With r2SCAN+rVV10, we obtain for Rb4Zr6CCl18 in C2/m a linear pressure coefficient of E<sub>g</sub> of -25.2 meV/GPa, a calculated hydrostatic deformation potential of the gap (dE_g/dlnV) of 0.39 eV, a calculated change in the smallest direct energy gap per unit volumetric strain of 0.30 eV and a bulk modulus of elasticity of 15.3 GPa.

Calculations on orthorhombic TiNbGa<sub>2</sub> in Amm2 with r2SCAN yield a first-neighbor distance r(Ga–Ga) of 2.46 angstrom, a first-neighbor distance r(Ti–Ga) of 2.62 angstrom and a first-neighbor distance r(Nb–Ga) of 2.64 angstrom.

With HSE06, we obtain for orthorhombic RbKPdAs in Ama2 a calculated energy band gap of 0.00 eV.

With r2SCAN, we obtain for monoclinic RbHgF<sub>5</sub> in C2/m a per-atom electron population of the occupied Rb(4p) states of 6.0, an occupied Rb 4p band centre relative to the VBM of -7.73 eV, a per-atom electron population of the occupied Hg(5d) states of 9.1, an occupied Hg 5d band centre relative to the VBM of -6.90 eV, a per-atom electron population of the occupied F(2p) states of 5.6 and an occupied F 2p band centre relative to the VBM of -2.88 eV.

Calculations on Hf8Pd3In in P4/mmm with r2SCAN yield a per-atom electron population of the occupied Hf(5d) states of 3.0, a mean energy of the filled hafnium 5d states measured from the Fermi level of -1.90 eV, a per-atom electron population of the occupied Pd(4d) states of 9.2, a mean energy of the filled palladium 4d states measured from the Fermi level of -3.93 eV, a per-atom electron population of the occupied In(5s) states of 1.1 and a mean energy of the filled indium 5s states measured from the Fermi level of -6.39 eV.

Calculations on monoclinic CsCaAsO<sub>4</sub> in P2<sub>1</sub>/m with r2SCAN shifted to the HSE06 gap yield a refractive index in the long-wavelength limit of 1.66, a high-frequency dielectric constant of 2.74, a refractive index at a wavelength of 589 nm of 1.67, a birefringence Δn at long wavelengths of 0.035, an optical birefringence at 589 nm of 0.036 and a V<sub>d</sub> of 54.

With r2SCAN+rVV10, we obtain for Mn2V3Te8 in C2/m a Mn local moment of 4.03 μ_B.

With r2SCAN+rVV10 shifted to the HSE06 gap, we obtain for Cs2OsO2Br4 in I4/mmm a direct absorption onset at α = 1 μm⁻¹ of 3.81 eV, a calculated E<sub>onset</sub> − E<sub>g</sub> of 1.00 eV, a direct absorption onset at α = 10 μm⁻¹ of 4.10 eV, an absorption coefficient at 589 nm from direct transitions of 0.00 per μm and an ideal solar cell efficiency for a 0.5 μm thick absorber with direct absorption only of 1.3 %.

Calculations on orthorhombic Zr<sub>3</sub>N in Cmme with r2SCAN yield a density of states at the Fermi energy of 0.58 per eV per atom.

With r2SCAN, we obtain for tetragonal LaPd<sub>2</sub>B<sub>2</sub>C in I4/mmm a Pd NQCC (absolute value) of 226 MHz, a maximum palladium nuclear quadrupole resonance (NQR) frequency of 67.8 MHz, an EFG tensor eigenvalue V<sub>zz</sub> for B of -1.71 ×10²¹ V/m², an asymmetry parameter of the electric field gradient at B of 0.00, a B NQCC (absolute value) of 1.68 MHz and a maximum boron nuclear quadrupole resonance (NQR) frequency of 0.841 MHz.

Calculations on cubic Pd<sub>7</sub>O<sub>8</sub> in Pm-3 with r2SCAN yield a real part of the dielectric function at 633 nm of 8.5 and an optical dielectric constant (imaginary part, 633 nm) of 17.

Calculations on monoclinic C<sub>6</sub>H<sub>4</sub>N<sub>2</sub>O<sub>2</sub>S<sub>3</sub> in P2<sub>1</sub>/c with HSE06 yield a calculated energy band gap of 4.10 eV.

With r2SCAN, we obtain for tetragonal ScNiBC in P4/nmm a Ni NQCC (absolute value) of 19.4 MHz, a maximum nickel nuclear quadrupole resonance (NQR) frequency of 9.72 MHz, an EFG tensor eigenvalue V<sub>zz</sub> for B of -1.64 ×10²¹ V/m², an asymmetry parameter of the electric field gradient at B of 0.00, a B NQCC (absolute value) of 1.61 MHz and a maximum boron nuclear quadrupole resonance (NQR) frequency of 0.805 MHz.

Calculations on monoclinic Y<sub>3</sub>Pt<sub>2</sub>Si<sub>4</sub> in C2/m with r2SCAN yield a first-neighbor distance r(Pt–Si) of 2.35 angstrom, a first-neighbor distance r(Si–Si) of 2.35 angstrom and a first-neighbor distance r(Y–Si) of 3.09 angstrom.

With r2SCAN, we obtain for orthorhombic YSc<sub>2</sub>Ni in Pnma an EFG tensor eigenvalue V<sub>zz</sub> for Y of -4.19 ×10²¹ V/m², an asymmetry parameter of the electric field gradient at Y of 0.88, an EFG tensor eigenvalue V<sub>zz</sub> for Sc of 2.13 ×10²¹ V/m², an asymmetry parameter of the electric field gradient at Sc of 0.45, a Sc NQCC (absolute value) of 11.3 MHz and a maximum scandium nuclear quadrupole resonance (NQR) frequency of 2.37 MHz.

With r2SCAN, we obtain for Mg6Pd5Sb in Immm a CIE 1976 lightness of 85, an a* coordinate in CIELAB color space of -1, a CIE 1976 b* coordinate of 3 and a CIELAB chroma of 3.